Simulation summary

[one-shot HSE06 on r2SCAN+rVV10 orbitals and geometries] vacuum-separated ZrO2 (101) slab containing 8 cation planes and constructed from the non-centrosymmetric orthorhombic structure (space group Pca2_1), polarized along c, with F⁻ adsorbates on the positive surface and fluorine substituted for oxygen on the negative, each at a coverage of 1 per 37 Å² (remark: not checked against measurements; the k-mesh can miss a band edge): E_vac − E_CBM(bulk) at the positive polar face = 2.03 eV, electron affinity from the bulk CBM at the negative polar surface = 2.71 eV
[one-shot HSE06 on r2SCAN+rVV10 orbitals and geometries] a free-standing (100) film of 6 cation layers cut from monoclinic (P21/c) Hf0.5Zr0.5O2, Hf and Zr in alternate planes, with 2 × (O replaced by NH) on each face per 27 Å² cell (remark: not checked against measurements; sensitive to the arrangement of H; the k-mesh can miss a band edge): electron affinity measured from the bulk EC to the mean of the two surface vacuum levels = 1.43 eV
[r2SCAN+rVV10] a free-standing (111) film of 5 cation layers cut from monoclinic (P21/c) HfO2, with 1 × (O added as a peroxide) on each face per 49 Å² cell (remark: not checked against measurements; the k-mesh can miss a band edge): electron affinity measured from the bulk EC to the mean of the two surface vacuum levels = 3.03 eV
[one-shot HSE06 on r2SCAN+rVV10 orbitals and geometries] a free-standing (001) film of 2 cation layers cut from anatase (I41/amd) TiO2, bare (remark: not checked against measurements; one-shot gaps come out too wide in this compound; the k-mesh can miss a band edge): mean of the top- and bottom-surface EAs = 3.03 eV, calculated VBM–CBM gap (counting any surface states) = 4.64 eV
[r2SCAN+rVV10] free-standing (100) film of 6 cation layers cut from body-centred tetragonal (P42/mnm) GaN, indices based on a 5.5 × 5.5 × 3.2 Å unit cell, 2×1 supercell, coverage of 2 HF per 35 Å² on each side (remark: not checked against measurements; sensitive to the arrangement of H; the k-mesh can miss a band edge): electron affinity measured from the bulk EC to the mean of the two surface vacuum levels = 5.81 eV
[r2SCAN+rVV10] isolated slab of 10 cation layers cut parallel to the (-201) plane of β-Ga2O3 (space group C2/m), indices based on a 12.2 × 3.0 × 5.8 Å unit cell, bare surfaces (remark: not checked against measurements; the k-mesh can miss a band edge): electron affinity measured from the bulk EC to the mean of the two surface vacuum levels = 5.43 eV